Calculated properties

PBEsol + Boltzmann transport with a constant mean free path predicts that L21 Pd2ZrAl (at the r2SCAN equilibrium geometry) (remark: the same calculation in r2SCAN missed its lab check; the lattice has imaginary phonons at 295 K in one or more functionals) has an apparent carrier conc. n_Hall at 295 K (from magnitude of avg. RH) of 61.8 ×10²² cm⁻³ and a 295 K Hall mobility per nm of MFP of 0.0917 cm2/V·s. r2SCAN + spin-orbit coupling + Boltzmann transport with a constant mean free path gives IrSb [P63/mmc] (r2SCAN structure) (remark: the same calculation in r2SCAN missed its lab check; the lattice has imaginary phonons at 295 K in one or more functionals) an apparent carrier conc. n_Hall at 295 K (from magnitude of avg. RH) of 37.1 ×10²² cm⁻³ and a 295 K Hall mobility per nm of MFP of 0.165 cm2/V·s. r2SCAN + Boltzmann transport with a constant mean free path gives Mg2Rh5GeB2 [P4/mbm] (r2SCAN structure) (remark: this method missed its lab check) an apparent carrier conc. n_Hall at 295 K (from magnitude of avg. RH) of 0.569 ×10²² cm⁻³ and a 295 K Hall mobility per nm of MFP of 3.71 cm2/V·s. LAK + Boltzmann transport with a constant mean free path gives tetragonal Hf2Zn [I4/mmm] (at the r2SCAN equilibrium geometry) (remark: the same calculation in r2SCAN missed its lab check) an apparent carrier conc. n_Hall at 295 K (from magnitude of avg. RH) of 2.98 ×10²² cm⁻³ and a 295 K Hall mobility per nm of MFP of 1.60 cm2/V·s.